DFT results

* AcFeO3 (actinium iron oxide) (Imma, orthorhombic): DFT-HSE06 computed band gap 3.69 eV